First-principles data

1. Ca2Zn3Al in Cm, (010) surface, 8.9 Å film: LDA work function 3.63 eV